With r²SCAN, we obtain for ThAs2 in Pnma a lowest antisite pair formation energy of 3.90 eV.